Calculated properties

Q: What does rev-vdW-DF2 give for the clean GaAs(110) surface with an adsorbed Zn_5 cluster (lowest-energy structure found, unreacted with the surface) (remark: the same calculation in r2SCAN+rVV10 missed its lab check; may include a change of the surface itself; a cluster changed between flat and heaped in this method; the flat form isn't level)?
A: The energy to remove one atom from the cluster as an isolated adatom is 0.03 eV.

Task: estimate the r2SCAN ΔSCF result for an O atom (bonded to 3 Hf at 1.98 to 2.13 Å; 3.4 Å from the defect's centre; 4.3 Å into the monoclinic HfO2(001) from the electrode's outer plane) at Nb on Hf's site (2.2 Å into the monoclinic HfO2(001) from the electrode's outer plane) in a stack of Ti3AlC(001)/monoclinic HfO2(001)/Ti3AlC(001) (remark: atoms' shifts narrowly missed their lab check; one small model of the interface; the stack's own moments are left out; the shift's zero is unsure by a few tenths of an eV).
Answer: O 1s BE shift (zero at the mean line of defect-free monoclinic HfO2(001), 3–5.5 Å from the metal) -0.62 eV

Q: What does DD-RSH-CAM give for Pd_Mg in ordered Mg0.125Zn0.875Se in F-43m, #216 (chemically ordered alloy)?
A: The PL band width W(300 K) for hole capture by the -1 state is 0.29 eV.

Q: What does PBEsol ΔSCF on r2SCAN geometries give for a Va_O-Ga_Mg pair in MgO (magnesium oxide) (charge -1, atom: Ga with 5 O at 2.31 to 2.49 Å and 8 Mg at 2.86 to 2.98 Å, part of the defect) (remark: such values missed their lab check, which had only other elements)?
A: The Ga 2p BE shift referenced to the gallium-on-magnesium defect with charge +1 is -2.89 eV.

Q: What does r2SCAN on r2SCAN+rVV10 geometries give for a Y atom (bonded to 15 C, and to O of the surface) of intact adsorbed Y(EtCp)3 on α-cristobalite SiO2(101) with 4.9 single silanols per nm² (coverage 0.61 per nm²)?
A: The Y Bader charge (ground state) is 1.98 e, the q_Bader(Y) with the core hole (hole charge included) is 2.03 e and the Bader electrons gained by the adsorbate upon core-hole creation (overestimates the charge transfer) is 0.09.

Q: What does optB88-vdW//rev-vdW-DF2 give for the reaction NiCp(NO)* → Ni(cyclo[CCHCHCHCH])(NO)* + H* on Al/Ni-terminated NiAl(110) precovered with 2.1 CH3CH(CH2)CH3 per nm² (in-plane cell area 0.94 nm²) (remark: the same calculation in rev-vdW-DF2 missed its lab check on clean surfaces' barriers)?
A: The ETS − EIS, with the adsorbed reactant as initial state is 1.79 eV, the transition-state level on the energy profile, with the gas-phase reactant as zero is -0.68 eV and the ΔΔE_TS (covered − clean, each vs. gas phase) is -0.11 eV.

Task: estimate the LAK on r2SCAN geometries result for an O atom (neighbours Ga at 1.83 Å (which has 3 O), Zn at 1.95 Å (4 O), Zn at 2.09 Å (4 O), In at 2.39 Å (5 O); 2.63 Å from the defect) at an O vacancy with one H 4.0 Å away (charge 0; as H on metal; the missing O was bonded to 2 In and 2 Zn; the metals nearest to the vacant site are Ga at 1.8 Å, In at 2.0 Å, Zn at 2.1 Å, Zn at 2.8 Å and Zn at 3.3 Å) in amorphous In-Ga-Zn oxide (In:Ga:Zn = 1:1:2) (remark: a learned potential made the glass; this form is never the stable one in HSE06).
Answer: s contribution to the local spin moment in the PAW sphere 0.008 electrons and α minus β p-electron population in the atom's PAW sphere 0.100 electrons

Q: What does ωB97M-V//r2SCAN+rVV10 give for the reaction Sn(tfac)2* + F* + Htfac(g) → Sn(tfac)3* + HF(g) (tfac = trifluoroacetylacetonate) at a top Sn atom (originally bonded to 6 F) on SnF4(001) surface (surface area of 1.65 nm² per cell) (remark: not checked against measurements; a state may be metastable; crowded by its periodic images)?
A: The reaction energy of the ligand's uptake is 0.52 eV.